Simulation summary

DFT (PBEsol) predicts that a (100)-oriented ScRhSi3 surface (space group Cmmm, no. 65) (5.9 Å slab) has an electron work function of 4.65 eV. DFT-LDA gives a neutral native Se interstitial (Se_{i}) in ZrSn2Se6 (space group P-3m1, no. 164) (36-atom supercell, referenced to the pure elements) (remark: doubtful: it includes the strain energy of another functional's geometry) an E_form of 1.01 eV. DFT (PBEsol) gives a (100)-oriented NbCo5 surface (space group Cmmm, no. 65) (3.6 Å slab) an electron work function of 4.42 eV. DFT (r2SCAN) gives a (110)-oriented Zr2NbIn surface (space group P4/mmm, no. 123) (9.9 Å slab) an electron work function of 4.32 eV. DFT (r2SCAN) gives Nb4Rh5As5 (space group I-4, no. 82) a length of lattice vector a of 9.310 Å and a cell parameter along the c axis of 5.960 Å. WC gives the (101) surface of Cs2SCl4Br2 (space group I4/mmm) (11.9 Å film) (remark: doubtful: it includes the strain energy of another functional's geometry) an E_surf of 0.06 J m-2. DFT (r2SCAN) predicts that a neutral Te-on-Pb antisite (Te_{Pb}) (site 5 of 6) in Pb6Cd2SeTe7 (space group Pm, no. 6) (cell size N_atoms = 32) has an average outward displacement of the defect's nearest neighbors of 0.004 Å and a maximum host-atom displacement of 0.698 Å. WC gives LuAlH5F (space group I4mm) (remark: doubtful: it includes the strain energy of another functional's geometry) an energy relative to the composition-weighted average of LuAlF6 and LuAlH6 in their Fm-3m forms of 2.145 meV atom⁻¹. r2SCAN+D3(BJ) predicts that Ga2TeS (space group Cm) has a K_0 of 29 GPa. WC gives MgRh2 (space group Fd-3m, no. 227) a ΔE_f of -0.22 eV per atom. DFT (r2SCAN) gives Ga replacing Sb (Ga_{Sb}) in HgSbAs (space group P3m1, no. 156) (1 of 9 replaced) a substitutional energy of -0.34 eV. PET-OMAD-S+D3(BJ) (machine-learned potential) gives a neutral B-on-Ga antisite (B_{Ga}) (site 1 of 2) in Ga2Al2BAs5 (space group R3m, no. 160) (40-atom supercell, referenced to the pure elements) an E_form of 1.19 eV.